| compound | space group | system | method | remark | net spin moment of the cell [μB] | largest spin moment on one atom [μB] |
|---|---|---|---|---|---|---|
| ilmenite-type ZnGeO3 | R-3 | Mn substituting for Ge, 1 in 8 | SOGGA | - | 2.999 | 2.689 |
| CsKAs2P | Fmmm, No. 69 | lead-for-arsenic substitution, on 1 of 12 sublattice sites | LDA | doubtful | 0.199 | 0.057 |
| gold(III) phosphate | C2/c, No. 15 | germanium-for-gold substitution, on 1 of 6 sublattice sites | LDA | - | 1 | 0.493 |
| delafossite LaCuO2 | - | gadolinium-for-lanthanum substitution, on 1 of 13 sublattice sites | HSE06 | - | 7 | 6.839 |
| calcium pyroniobate | Fd-3m, No. 227 | carbon-for-oxygen substitution (next to 4 Ca), on 1 of 28 sublattice sites | PBEsol | doubtful: the moment doesn't fit the electron count, so bands are partly filled on this k-mesh | 2.188 | 1.331 |
| barium ruthenium oxide BaRuO4 | P2_1/c, No. 14 | nitrogen-for-oxygen substitution (site 4 of 4), on 1 of 16 sublattice sites | PBEsol | - | 7 | 0.853 |
| rubidium tetrachloroaurate | C2/c, No. 15 | sulfur-for-chlorine substitution (4-fold site), on 1 of 24 sublattice sites | WC | - | 1 | 0.445 |
| Cd2Zn2S3Se | R3m, No. 160 | neutral vacant cadmium site (site 1 of 2), 32-atom supercell | r2SCAN | doubtful: the moment doesn't fit the electron count, so bands are partly filled on this k-mesh | 1.555 | 0.249 |